Computed values

| Crystal | Symmetry | Case | Theory | Remark | Result |
|---|---|---|---|---|---|
| Sn2Ge5 | P-1 | Si substituting for Ge (site 2 of 5), 1 in 20 | LDA | - | substitution energy 0.09 eV |
| (100) FeLa₃C₃ surface | Cmcm | slab thickness = 8.6 Å | HSE03 | - | density of states within about 0.2 eV of the Fermi level 0.336 states/eV per atom; spin polarisation near the Fermi level 57.87 %; largest spin moment on one atom 1.833 μB |
| Al₁₂Sr | C2/m | Ga atom occupying an Al lattice site (site 3 of 3), site fraction 1/24 | r2SCAN | - | density of states within about 0.4 eV of the Fermi level 0.388 states/eV per atom |
| ordered Sn₀.₀₆₂₅Si₀.₉₃₇₅ | P3m1 | neutral vacancy on the Si sublattice (site 2 of 15), 64 atoms/cell | MS-PBEl | - | density of states within about 0.4 eV of the Fermi level 0.083 states/eV per atom |
| (010) η-Sn₄Au surface | Ccce | slab thickness = 11.8 Å | HSE06 | doubtful | density of states within about 0.2 eV of the Fermi level 0.423 states/eV per atom |
| Zn₂Cd₃S₂Te₃ | Imm2 | - | PBEsol | - | volume 27.5 Å³/atom |
| PtCa₂Si | R3m | Ir atom occupying a Pt lattice site, site fraction 1/7 | r2SCAN | - | substitution energy 0.68 eV |
| ordered ScIn₀.₈Ga₀.₂ | P4/mmm | - | SevenNet-0 (machine-learned potential) | - | shear modulus (Hill average) 13.38 GPa; Young's modulus (Hill average) 37.77 GPa; elastic constant C11 80.17 GPa; elastic constant C12 58.20 GPa; elastic constant C13 71.84 GPa; elastic constant C33 88.30 GPa |